{"formula": "α-Al2O3", "sg": "R-3c", "case": "Se on O's site, charge 0, atom: O with 4 Al at 1.77 to 2.06 Å, 3.9 Å from the defect", "xc": "r2SCAN", "ground-state partial charge on oxygen from Bader analysis [e]": -1.67, "Δq_Bader(O) relative to the pristine bulk [e]": 0.00}